Calculated properties

We ran DFT-PBEsol on the (001) face of Pt5NiCu6 in Immm (11.4 Å thick layer) and found that its surface formation energy is 2.05 J/m2.